DFT (PBEsol) run on rutile-type O2Si, (001) slab, film 8.1 angstroms in thickness finished: average distance from each atom to its closest neighbor = 1.697 Å, film thickness (nucleus to nucleus) = 6.973 Å, shortest interatomic distance = 1.664 Å
DFT (PBE) run on Ca2InN (space group Cmcm), (001) surface, 12.5 Å film (remark: doubtful) finished: electronic density of states at the Fermi level N(E_F) = 0.390 states/eV per atom